Computed values

| crystal | symmetry | system | functional | result |
|---|---|---|---|---|
| La<sub>3</sub>Rh<sub>3</sub>Bi<sub>4</sub> intermetallic | I-43d, No. 220 | - | r²SCAN+rVV10 | Rh–Bi nearest-neighbor distance 2.80 Å; La–Rh nearest-neighbor distance 3.09 Å |
| yttrium bismuth antimonide Y<sub>5</sub>BiSb<sub>4</sub> | Immm, No. 71 | 121Sb Mössbauer effect | r²SCAN+rVV10 | average isomer shift relative to InSb 1.48 mm/s |
| lead protactinium chloride Pb<sub>2</sub>PaCl<sub>8</sub> | C2/m, No. 12 | - | r²SCAN+rVV10 | net spin moment 0.09 μB/atom |
| ordered La<sub>3</sub>PTe<sub>0.5</sub>Se<sub>1.5</sub> | C2/m, No. 12 | - | r²SCAN+rVV10 | EFG V<sub>zz</sub> (P) 0.40 ×10²¹ V/m²; electric field gradient asymmetry η at the phosphorus nucleus 0.19; EFG V<sub>zz</sub> (Te) 0.76 ×10²¹ V/m²; electric field gradient asymmetry η at the tellurium nucleus 0.57 |